{"compound": "P21/c ZrO2 with 6.25% of the cations replaced by Si and 6.25% by Ce", "system": "no applied stress, one SQS realization with cell contents Zr28Si2Ce2O64", "method": "r2SCAN+rVV10", "remark": "not checked against measurements; the monoclinic phase is strongly distorted", "shortest edge of the pseudocubic cell [Å]": 5.143, "middle edge of the pseudocubic cell [Å]": 5.150, "longest edge of the pseudocubic cell [Å]": 5.389}